Simulation summary

Within PBEsol, the band of the Si-O stretch of O bonded to Hf and Si (mixed with the Hf-O stretch of O bonded to Hf and Si; one mode per cell) at the reacting site after the step O-H* + HfCl4 → O-HfCl3* + HCl on α-quartz SiO2(0001) with 9.7 geminal SiOH/nm² (1.4 nm² surface cell) (remark: not checked against measurements; the product may have lower forms) is found to have an out-of-plane IR intensity per cell of 200 km/mol.